DFT results

Q: What does r²SCAN give for aluminum replacing zirconium adjacent to nitrogen replacing oxygen in monoclinic ZrO2 (charge +3, at a 3-fold site of O, C1 symmetry, local vibrational mode: the highest of 2, mainly a stretch of O-N) (remark: its lab check passed, but had no case like this)?
A: The harmonic wavenumber is 1249 cm⁻¹, the harmonic vibrational frequency (72-site supercell, single k-point) is 1262 cm⁻¹, the ν̃_harm (¹⁴N → ¹⁵N at the defect's N) is 1225 cm⁻¹ and the harmonic frequency ω with an O atom 1.30 Å away from the defect's N labeled as ¹⁸O instead of ¹⁶O is 1223 cm⁻¹.